Computed values

At the r²SCAN+rVV10 level, Ti-substituted Pca2₁ HfO2, 6.25% of cation sites ((111) film, 0% epitaxial strain, one Hf30Ti2O64 SQS supercell) shows a Born effective charge Z* of Ti (average) of 5.19 e, a Born effective charge Z* of Hf (average) of 5.23 e and a Born effective charge Z* of O (average) of -2.61 e.
At the r²SCAN+rVV10 level, tetragonal (P42/nmc) ZrO2 doped with 6.25 at.% Ti (cation basis) (polar-phase (001) in-plane lattice, ε∥ = -3%, this phase in its lowest-energy epitaxial orientation, single quasirandom Zr30Ti2O64 supercell) shows a Born effective charge Z* of Ti (average) of 5.19 e, a Born effective charge Z* of Zr (average) of 5.46 e and a Born effective charge Z* of O (average) of -2.72 e.
At the r²SCAN+rVV10 level, Ti-substituted Pca2₁ HfO2, 12.5% of cation sites ((111) film, 0% epitaxial strain, one Hf28Ti4O64 SQS supercell) shows a Born effective charge Z* of Ti (average) of 5.23 e, a Born effective charge Z* of Hf (average) of 5.26 e and a Born effective charge Z* of O (average) of -2.63 e.
At the r²SCAN+rVV10 level, monoclinic (P21/c) ZrO2 with Ti on 12.5% of the cation sites (stress-free, one quasi-random Zr28Ti4O64 cell) shows a Born effective charge Z* of Ti (average) of 5.20 e, a Born effective charge Z* of Zr (average) of 5.35 e and a Born effective charge Z* of O (average) of -2.66 e.
At the r²SCAN+rVV10 level, monoclinic P21/c HfO2 doped with 9.38% Ti on the cation sites (relaxed lattice parameters and positions (zero stress), one Hf29Ti3O64 SQS, no configurational averaging) shows a Born effective charge Z* of Ti (average) of 5.07 e, a Born effective charge Z* of Hf (average) of 5.18 e and a Born effective charge Z* of O (average) of -2.58 e.